First-principles data

| crystal | system | theory | remark | activation barrier for a jump into an adjacent vacant Ta site [eV] |
|---|---|---|---|---|
| Cu on Ta's site in amorphous Ta4N5 | mean over sites | r2SCAN meta-GGA | not checked against measurements; a learned potential made the glass; only 1 site gave a value; sites were chosen for an easy hop of the host's atom | 0.45 |